Simulation summary

When gaseous CoCp(CO)(OH2)⁺ (doublet, cation of: aqua(carbonyl)(cyclopentadienyl)cobalt) is calculated with ωB97X-D3(BJ), the Co partial atomic charge (Hirshfeld) is 0.20 e, the Hirshfeld charge of the cyclopentadienyl ligand is 0.33 e, the Hirshfeld fragment charge of CO is 0.16 e, the HPA charge on the aquo ligand is 0.31 e, the Co Hirshfeld spin population is 0.98 and the Hirshfeld spin population ρs(Cp) is 0.00.